optB88-vdW run on ScSbSe2Te (space group R3m), sheet, 3 layers finished: cleavage energy = 0.49 J/m²
PBEsol run on ZrTa₇C₈ (space group I4/mmm, no. 139), neutral V(Ta) defect (site 2 of 3), 32-atom cell, from the pure elements finished: formation energy E_f = 4.63 eV